gaseous SiCpCl (name: chloro(cyclopentadienyl)silicon) was studied in binary-encounter-Bethe (BEB) theory on Hartree-Fock orbitals with an ωB97M-V threshold (remark: not checked against measurements), where its electron-impact ionization rate coefficient (Maxwellian electrons, kT = 2 eV) equals 7e-16 m³/s, its electron-impact ionization rate coefficient (Maxwellian electrons, kT = 3 eV) equals 4.8e-15 m³/s, its electron-impact ionization rate coefficient (Maxwellian electrons, kT = 5 eV) equals 2.8e-14 m³/s and its electron-impact ionization rate coefficient (Maxwellian electrons, kT = 10 eV) equals 1.3e-13 m³/s.